Simulation summary

## cubic BaSnO₃ in Pm-3m, -1.5% uniaxial deformation along [001]
rigid-ion Morse (force field) results
strain energy per atom: 2.234 meV per atom
tension-positive uniaxial stress: -3.463 GPa

## monoclinic Pd₂Ni₂GeSi₃ in Pm, +1.5% biaxial strain parallel to (001)
MACE-MPA-0 (machine-learned potential) results
strain energy per atom: 3.548 meV per atom
mean in-plane stress (negative in compression): 2.661 GPa

## monoclinic SnGeGaSb₃Te₈ in Pm, +2.4% uniaxial deformation along [010]
PBE+D3(BJ) results
remark: doubtful
strain energy per atom: 1.957 meV per atom

## hexagonal MoPb₂ in P6₄22, -2.25% strain along the [1-100] axis, no transverse cell relaxation
DFT-PBE results
strain energy per atom: 4.922 meV per atom
tension-positive uniaxial stress: -3.264 GPa

## trigonal W₂N in P-31m, -1% biaxial strain parallel to (0001)
DFT-PBE results
strain energy per atom: 2.362 meV per atom
mean in-plane stress (negative in compression): -2.832 GPa

## monoclinic PdNi₃SiGe₃ in Pm, +3.6% strain along the [100] axis, no transverse cell relaxation
DFT (LDA) results
remark: doubtful
strain energy per atom: 12.98 meV per atom

## orthorhombic CoNi₄Si₁₀ in Immm, -2.4% biaxial strain parallel to (001)
DFT-PBEsol results
remark: doubtful
strain energy per atom: 14.46 meV per atom

## tetragonal In₄Ga₂Sb₃As₃ in P-4m2, +3% uniaxial deformation along [110]
DFT-PBE results
strain energy per atom: 3.566 meV per atom
tension-positive uniaxial stress: 1.350 GPa